Computed values

Formula; Space group; Case; Theory; Remark; Result; measured
Bi4Pt3Ce3; I-43d, no. 220; -; HSE06 hybrid DFT; -; calculated band gap 0.00 eV; band gap = 0.01 eV (cubic Y3Au3Sb4 type, small hybridization gap, from transport, activation-type resistivity)
FeSb3; Im-3; -; r2SCAN meta-GGA; -; "density 7.18 g/cm³; cohesive energy 3.03 eV/atom; states at Fermi level 0.16 per eV per atom"; -
Ga2Fe4Mn2C; P4/mmm, no. 123; -; r2SCAN meta-GGA; -; "largest atomic moment 2.96 μB; magnetisation 1.77 T; size of the spin polarisation at Fermi level 27 %; lead of parallel spins over the best other order 24 meV per magnetic atom"; -
MgNiGe2O6; C2/c; -; Boltzmann equation in r2SCAN+U; without scattering by spins; "ratio of the best direction's lattice thermal conductivity to the worst's at 300 K by the Boltzmann equation in r2SCAN+U 1.79; lattice thermal conductivity in its worst direction at 300 K by the Boltzmann equation in r2SCAN+U 10.79 W/(m K); mean lattice thermal conductivity at 300 K by the Boltzmann equation in r2SCAN+U 13.66 W/(m K); mean lattice thermal conductivity in r2SCAN+U at 300 K in grains of 50 nm 5.9 W/(m K)"; -
Nb3B2; P4/mbm, no. 127; (110) slab; r2SCAN meta-GGA; -; work function 3.63 eV; Nb3B2 (P4/mbm): work function = 3.3 eV (thermionic emission)
Ni3Fe5; Cmmm, no. 65; -; r2SCAN meta-GGA; -; redness a* less yellowness b* -0.9; -
Sn2NiSr; Cmcm, no. 63; (131) slab, ISPIN = 1; r2SCAN+rVV10; -; work function 3.84 eV; -
Ca11C2N10; P42/mnm, no. 136; -; r2SCAN meta-GGA; -; "density 2.68 g/cm³; energy above competing phases 3 meV/atom; cohesive energy 4.74 eV/atom"; -
GdAsTe; Pnma, no. 62; temperature: 300; HSE06 hybrid DFT; -; "share of the heat-carrying phonons' scattering that is by four-phonon collisions at 300 K by the Boltzmann equation in HSE06 5.0 %; free path beyond which half of the heat is carried at 300 K by the Boltzmann equation in HSE06 28.3 nm"; -
Pt3Co3Ti2; Pmmm, no. 47; -; r2SCAN meta-GGA; -; "shear modulus 119 GPa; Young's modulus 301 GPa"; -
BiRb3O3; P213, no. 198; -; r2SCAN+rVV10; -; volume 23.3 Å³/atom; -
ZrFeSbO6; P312, no. 149; -; r2SCAN meta-GGA; -; formation energy -2.27 eV/atom; -
BiSrSe2F; Pmn21, no. 31; (010) slab; r2SCAN+rVV10; -; surface energy 0.27 J/m2; -
wurtzite MgTe; P63mc; -; HSE06+D3; -; calculated band gap 3.57 eV; band gap = 3.49 eV (β, wurtzite, direct)
VTi5C6; C2/m, no. 12; -; r2SCAN meta-GGA; -; bulk modulus 273 GPa; -
MgCaGeO4 olivine; -; -; r2SCAN+rVV10; -; magnetic moment 0.00 μB/atom; -